{"compound": "orthorhombic W3MoGe2Si6", "space_group": "Imm2, orthorhombic", "system": "zinc substituting for silicon (next to 2 Ge, 3 Si and 5 W), with 16.7% zinc", "method": "r2SCAN meta-GGA", "density of states within about 0.4 eV of the Fermi level [states/eV per atom]": 0.314}
{"compound": "trigonal NbMoAs2", "space_group": "P-3m1, trigonal", "method": "DFT (PBEsol)", "density of states within about 0.4 eV of the Fermi level [states/eV per atom]": 0.467}
{"compound": "In3P2As", "space_group": "I4/mmm", "system": "Pb substituting for In (next to 4 As and 2 P), 16.7% Pb", "method": "AM05", "density of states within about 0.4 eV of the Fermi level [states/eV per atom]": 0.494}
{"compound": "trigonal TaNbN", "space_group": "P31m, trigonal", "method": "DFT-LDA", "density of states within about 0.4 eV of the Fermi level [states/eV per atom]": 0.406}
{"compound": "trigonal GaAl3N3P", "space_group": "P3m1, trigonal", "system": "neutral phosphorus-on-aluminum antisite (next to 1 N), calculated in a cell of 32 atoms", "method": "PBE+D3(BJ)", "density of states within about 0.4 eV of the Fermi level [states/eV per atom]": 0.035}
{"compound": "hcp Fe", "space_group": "P63/mmc, hexagonal", "method": "DFT-LDA", "remark": "doubtful", "density of states within about 0.4 eV of the Fermi level [states/eV per atom]": 1.335}
{"compound": "cubic CsHg2", "space_group": "Fd-3m, cubic", "system": "tin substituting for mercury, with 6.25% tin", "method": "DFT (PBEsol)", "remark": "doubtful", "density of states within about 0.4 eV of the Fermi level [states/eV per atom]": 0.556}
{"compound": "monoclinic HfZrSe2Te2", "space_group": "P2/m, monoclinic", "system": "iodine substituting for tellurium, 1 out of 8", "method": "DFT-LDA", "density of states within about 0.4 eV of the Fermi level [states/eV per atom]": 0.305}
{"compound": "cubic In4SeS3", "space_group": "Pm-3m, cubic", "method": "SCAN", "density of states within about 0.4 eV of the Fermi level [states/eV per atom]": 0.423}
{"compound": "monoclinic Hf4TiCN4", "space_group": "Cm, monoclinic", "system": "neutral carbon-on-nitrogen antisite (site 3 of 4), calculated in a cell of 30 atoms", "method": "DFT (PBE)", "density of states within about 0.4 eV of the Fermi level [states/eV per atom]": 0.276}
{"compound": "FeVO3", "space_group": "R3c", "method": "r2SCAN meta-GGA", "density of states within about 0.4 eV of the Fermi level [states/eV per atom]": 0.707, "spin polarisation near the Fermi level [%]": 17.68, "largest spin moment on one atom [μB]": 3.876}
{"compound": "cubic Li2CdPd", "space_group": "Fm-3m, cubic", "method": "SCAN", "density of states within about 0.4 eV of the Fermi level [states/eV per atom]": 0.295}